Compound; Symmetry; Functional; Mean atomic volume [Å^3/atom]
PbMgGe2O6; P-3; r²SCAN+rVV10; 12.4